formula	space group	system	theory	remark	magnetic moment per atom [μB per atom]
NiPdCo6	P3m1, trigonal	(11-20) surface, thickness t = 6.3 Å	BEEF-vdW	-	1.5
CoCaO2	Cmmm, orthorhombic	-	HISS	-	0.8
Ni2Pt	C2/m, monoclinic	-	N12	-	0.5
melilite-type Pr2Be2GeO7	-	(100) surface, thickness t = 3.8 Å	DFT (PBEsol)	not the ground state	0.3
MnS5F	P1, triclinic	-	HSE06 hybrid DFT	-	0.5
Pt2CrV	P4/mmm, tetragonal	-	DFT (PBEsol)	doubtful	0.3
RhCo4Ga5	P4/mmm	-	DFT (PBEsol)	-	0.1
Co7V3	C2/m, monoclinic	(100) surface, thickness t = 6.2 Å	PBEsol+SOC	doubtful	0.3